| crystal | space group | case | method | remark | result |
|---|---|---|---|---|---|
| rhombohedral CdK4Cl6 | R-3c | (0001) biaxial strain, ε = -3% | OFR2 | - | calculated lowest direct bandgap 4.267 eV |
| Sr3Ga3Ge2TaO14 | P321 | - | r²SCAN+D3(BJ) | - | V/N 13.4 Å³/atom |
| La2RhNiB2N2 | P-4m2 | - | PET-OMat-S (machine-learned potential) | - | bulk modulus 155 GPa |
| orthorhombic TlRb2PO4 | Imm2 | fixed K2TlPO4 cell | GW (G0W0@r²SCAN) | - | E_onset (α = 10 μm⁻¹) 6.218 eV; reflectivity at 589 nm 7.393 %; RI at 589 nm 1.747; imaginary part of the refractive index at 589 nm 0.000; RI at 193 nm 2.361; imaginary part of the refractive index at 193 nm 0.351 |
| monoclinic MoW3N4 | Cm | - | r²SCAN | - | cell length a 5.726 Å; lattice parameter b 11.53 Å; unit-cell parameter c 2.862 Å; calculated density 14.28 g cm⁻³; average nearest-neighbor distance 2.176 Å |
| CsZnP | P-6m2 | -2.4% uniaxial strain along [1-100] | mTASK | doubtful | hole effective mass (harmonic mean over directions) 0.276 m₀ |
| hexagonal Pd3YbB2 | P6/mmm | - | r²SCAN | - | V/N 13.6 Å³/atom |
| AgAl3Bi2Se2 | P-4m2 | at 1 GPa | MS-PBEl | - | V/N 28.2 Å³/atom |
| tetragonal Co6CrY | P4/mmm | - | PET-OMat-S (machine-learned potential) | without LO-TO splitting | top zone-centre optical mode 256 cm-1 |
| rhombohedral Sn2IrLiO6 | R3 | - | PBEsol | - | enthalpy of formation -1.45 eV/atom |
| tetragonal Pt4ScEu3 | P4/mmm | - | r²SCAN | - | average DOS within approximately ±0.2 eV of the Fermi level 2.087 states/eV per atom; electron spin polarization in an energy window around EF 85.74 %; shear modulus (VRH average) 31.84 GPa; Hill Young's modulus EH 85.48 GPa; elastic modulus C11 132.4 GPa; elastic modulus C12 67.70 GPa |
| Si2S3Se | Fmm2 | at 12 GPa | rVV10 | - | calculated band gap 0.00 eV |
| rhombohedral ScGe3O6H3 | R3m | pressure: 1.5 GPa | r²SCAN | - | cell length a 11.23 Å; unit-cell parameter c 4.706 Å; calculated density 3.506 g cm⁻³; average nearest-neighbor distance 1.404 Å; shortest Sc–neighbor distance in the first coordination shell 2.012 Å; first-shell Sc bond distance (max.) 2.253 Å |
| monoclinic Au2KCsCl8 | C2 | [010], [001] shear strain component = +1.5% | PBEsol | doubtful | electron effective mass 5.65 m₀ |
| tetragonal AlNbTi2 | P4/mmm | - | PBEsol | - | bulk modulus 129 GPa |
| trigonal CuGeF6 | P3 | - | r²SCAN | - | largest local spin magnetic moment μ_spin 0.915 Bohr magnetons; energy relative to the R-3 ordering 68.57 meV atom⁻¹ |